crystal	case	theory	remark	mean abs(C_Q) of ¹⁷O over 28 sites [MHz]	smallest absolute ¹⁷O NQCC (C_Q) of 28 oxygen sites [MHz]	greatest magnitude of C_Q = e²qQ/h for ¹⁷O among 28 sites [MHz]	¹⁷O C_Q magnitude std. dev. (1σ, 28 sites) [MHz]	mean abs(C_Q) of ¹⁷O bonded to 1 Ga and 1 Zn (3 sites) [MHz]	mean abs(C_Q) of ¹⁷O bonded to 2 In and 1 Zn (3 sites) [MHz]
non-crystalline InGaZnO4 formed by cooling at 3 kelvin per picosecond	hydroxyl's O at interstitial H (charge -1; with two electrons trapped on metals)	r2SCAN meta-GGA	such values missed their lab check; a learned potential made the glass; some sites may ionize in a larger cell; some sites aren't minima in HSE06; most sites include a lasting rearrangement of the glass; most sites are probably less stable than at charge +1	5.53	3.09	7.65	1.13	6.28	4.44